DFT results

## NaS in P-1
hybrid DFT (HSE06) results
calculated smallest direct gap: 2.938 eV